Simulation summary

lonsdaleite Ge, substitutional beryllium atom, doped with 6.25% beryllium by mBJ → optical reflectance for 589 nm light 33.34 %, refractive index at 589 nm 3.643, imaginary part of the refractive index at 589 nm 0.551, refractive index at 193 nm 0.961, imaginary part of the refractive index at 193 nm 2.607
Ti₂Pd₃ (010) surface (space group Cmcm), slab thickness = 7.0 Å by DFT (PBEsol) → nearest-neighbor distance averaged over all atoms 2.579 Å, film thickness t from the outermost nuclear positions 4.586 Å, minimum atomic pair distance r_min 2.554 Å
Ta₂NbAsP₂ (010) surface (space group Amm2), slab thickness = 10.0 Å by DFT (r2SCAN) → electronic DOS in a window of about ±0.2 eV centered on the Fermi energy 0.267 states/eV per atom
AuZn₂Ga (110) surface (space group P4/mmm), slab thickness = 7.4 Å by HSE12 (remark: doubtful) → E_vac − EF 4.5 eV
H-type La₂Si₂O₇ (space group P1̄), neutral lanthanum-site vacancy (site 1 of 4), 44-atom cell, chemical potentials of the pure elements by PET-OMat-S (machine-learned potential) → defect formation enthalpy ΔHf 13.9 eV
Rb2AuCl (space group R-3m), (10-10) surface, 8.1 Å film by hybrid DFT (HSE06) → electron affinity χ 2.0 eV
Cd₄SnSe₅ (space group C2/m), neutral cadmium-site vacancy (site 1 of 2), 30-atom cell, chemical potentials of the pure elements by DFT (PBEsol) → defect formation enthalpy ΔHf 1.2 eV
ZrPdTe₄ (space group P3̄m1) by rev-vdW-DF2 → electronic DOS in a window of about ±0.4 eV centered on the Fermi energy 0.464 states/eV per atom